DFT results

* unsupported 5-cation-layer Hf0.5Zr0.5O2 (111) slab cleaved from the monoclinic P21/c phase, alternating planes of hafnium and zirconium, uptake of 2 H2O per 49 Å² cell on each face: PBEsol on r2SCAN+rVV10 geometries (remark: not checked against measurements; sensitive to the arrangement of H) vacuum-level difference ΔE_vac between the two sides (absolute value) 0.04 eV